crystal & symmetry & theory & blueshift of the highest-frequency Raman-active mode under 1% linear compression [cm^-1] \\
\hline
α-ThSi2-type LaSi$_{2}$ & - & DFT-r2SCAN & 14.2 \\
tetragonal Co$_{2}$CaSi$_{2}$ & I4/mmm, no. 139 & DFT-r2SCAN & 13.4 \\
tetragonal ZrGeSb & P4/nmm, no. 129 & DFT-PBEsol & 11.7 \\
orthorhombic La$_{2}$SiP & Cmcm, no. 63 & DFT (LDA) & 15.1 \\
kesterite ZnCu$_{2}$SiTe$_{4}$ & - & r²SCAN+rVV10 & 11.5 \\
orthorhombic IrScGe & Pnma, no. 62 & DFT-r2SCAN & 14.8 \\
orthorhombic Co$_{2}$Tb$_{3}$Ge$_{7}$ & Cmmm, no. 65 & DFT-r2SCAN & 14.0 \\
chalcopyrite AlCuS$_{2}$ & I$\bar{4}$2d, no. 122 & DFT-r2SCAN & 18.6 \\
tetragonal GaGe$_{2}$As & I$\bar{4}$2d, no. 122 & r²SCAN+rVV10 & 9.52 \\
orthorhombic GaMoGe & Fdd2, no. 43 & DFT-r2SCAN & 15.2 \\
MnP-type IrSi & Pnma, no. 62 & DFT-PBEsol & 30.0 \\
orthorhombic Pt$_{3}$Ge$_{2}$ & Cmcm, no. 63 & DFT-r2SCAN & 12.1 \\
Ag2BeSiTe4 & #82 & r²SCAN+rVV10 & 23.2 \\
monoclinic CdCu$_{2}$GeTe$_{3}$S & Cm, no. 8 & r²SCAN+rVV10 & 16.4 \\